bare Ru(0001), reaction C4H7O* + H2O → butanal + OH* at a full inhibitor layer of butanal (bound by butanal → C4H7O* + ½ H2; 3.8 per nm²), 1.57 nm² cell, gas at 10 Pa by transition-state theory on rev-vdW-DF2//r2SCAN+rVV10 (remark: r2SCAN+rVV10 missed its lab check on layers' densities and losses) => log10 kr (reverse reaction, kr in s⁻¹) at 250 °C 11.8, log10 of the reactive sticking probability at 250 °C -5.5
amorphous Si3N4 with surface densities of 4.3 NH2 and 4.3 NH per nm², reaction N-H* + TiBr4 → N-TiBr3* + HBr, 1.16 nm² slab cell, gas phase at 10 Pa by transition-state theory on optB88-vdW//r2SCAN+rVV10 (remark: r2SCAN+rVV10 missed its lab check on sticking probabilities; its edge-sharing tetrahedra may be unusually reactive; one patch of a glass that a learned potential made; the adsorbed by-product has given its proton to another atom; the saddle may be that of another motion; the slab has a lower form) => log10 kr (reverse reaction, kr in s⁻¹) at 250 °C 8.6
bare Cu(111), reaction [C5H7O2]* + HfI4 → I* + [C5H7O2]HfI3* at a full inhibitor layer of acetylacetone (enol) (bound by Hacac → C5H7O2* + ½ H2; 2.7 per nm²), 1.48 nm² cell, gas at 10 Pa by transition-state theory on rev-vdW-DF2//r2SCAN+rVV10 (remark: not checked against measurements; a product has no bond to the surface, and might desorb; from a constrained structure, not a true saddle; the top may be a constrained point on the way into the layer; with estimated vibrations) => log10 kr (reverse reaction, kr in s⁻¹) at 250 °C -14.5
clean W(110) surface, reaction [C4H10O3P]H* + Hf(NMe2)4 → [C4H10O3P]Hf(NMe2)3* + HNMe2 (Hf(NMe2)4 = tetrakis(dimethylamido)hafnium) at a full inhibitor layer of butylphosphonic acid (bound by BuPO3H2 → PC4H10O3* + ½ H2; 5.4 per nm²), less one molecule per cell,, 1.48 nm² slab cell, gas phase at 10 Pa by transition-state theory on optB88-vdW//r2SCAN+rVV10 (remark: not checked against measurements; a chelated product may be lower; a product has no bond to the surface, and might desorb; the reference layer relaxed to a lower form; with estimated vibrations) => log10 kr (reverse reaction, kr in s⁻¹) at 250 °C 10.7
bare (100) face of TiN, reaction Ru(tmm)(CO)3 → Ru(tmm)(CO)2* + CO* (Ru(tmm)(CO)3 = tricarbonyl(trimethylenemethane)ruthenium) at a full inhibitor layer of 1-hexyne (bound by BuCCH → C6H9* + ½ H2; 5.6 per nm²), 1.78 nm² slab cell, gas phase at 10 Pa by transition-state theory on optB88-vdW//r2SCAN+rVV10 (remark: not checked against measurements; a higher saddle may lie on the way; a spectator ligand has slipped on or left its metal; an unconfirmed saddle; the inhibitors move aside, over an unknown barrier; with estimated vibrations) => log10 kr (reverse reaction, kr in s⁻¹) at 250 °C 3.1